Simulation summary

According to RPBE//rev-vdW-DF2, *H2O2 → *OOH + *H on CH2CHCH2*-precovered Ir(111), 2.9 CH2CHCH2* nm⁻² (1.03 nm² cell) (remark: not checked against measurements; an adsorbed state may be short-lived) has an energy change of the surface reaction, each species adsorbed on its own of 0.20 eV.
At the rev-vdW-DF2 level, adsorbed Ni(CH3)Cl + adsorbed H → adsorbed NiCl + adsorbed CH4 on Al-terminated NiAl(100) (remark: this method puts whole depositions too far uphill) shows an energy change of the surface reaction, each species adsorbed on its own of 0.53 eV.
According to r²SCAN+rVV10//rev-vdW-DF2, Al(CH3)3(a) → Al(CH3)2(a) + CH3(a) on Al-terminated RuAl(100) with 11.2 adsorbed CO per nm² (1.07 nm² cell) (remark: this method puts whole depositions too far uphill; it may split as it lands; the layer rearranges into a higher form than its reference, and a lower one may exist; an adsorbed state may be short-lived) has an energy change of the surface reaction, each species adsorbed on its own of 1.31 eV.
At the optB88-vdW//rev-vdW-DF2 level, Al(CH3CH(CH2)CH3)3* + CuI* → Al(CH3CH(CH2)CH3)3I* + Cu* on Al/Cu-terminated η2-CuAl(001), axes b < c < a (remark: this method puts whole depositions too far uphill; a pose with a barely broken bond is lower) shows an energy change of the surface reaction, each species adsorbed on its own of 0.54 eV.
According to RPBE//rev-vdW-DF2, the reaction Rh(acac)(cod)* → Rh(CH3C(O)CHC(CH2)O)(cod)* + H* on Rh(211) (acac: acetylacetonate, cod: 1,5-cyclooctadiene) (remark: this method puts whole depositions too far uphill) has an energy change of the surface reaction, each species adsorbed on its own of -0.32 eV.
According to HSE06-D3(BJ)//r²SCAN+rVV10 with a ωB97M-V cluster correction, the reaction I* + H* → HI(g) (recombinative desorption) at the two atoms of one dimer (Ge-I and Ge-H) on otherwise Cl-terminated Ge(001)-(2×1) (2.56 nm² cell) (remark: not checked against measurements) has a ΔE to the non-interacting products (reaction energy) of 2.35 eV.
At the RPBE//rev-vdW-DF2 level, N2O* → NO* + N* on Mo(110) precovered with 10.7 O/nm² (1.12 nm² cell) (remark: not checked against measurements; the layer rearranges into a higher form than its reference, and a lower one may exist; an adsorbed state may be short-lived; it may split as it lands; the layer has a lower arrangement that the search missed) shows an energy change of the surface reaction, each species adsorbed on its own of -2.09 eV.
At the optB88-vdW//rev-vdW-DF2 level, HCHO(ads) → HCO(ads) + H(ads) on Ru(0001) with 1.3 nm⁻² of preadsorbed 2,3-dimethylbutadiene (1.59 nm² cell, dmbd: 2,3-dimethylbutadiene) (remark: not checked against measurements; an adsorbed state may be short-lived) shows an energy change of the surface reaction, each species adsorbed on its own of -0.14 eV.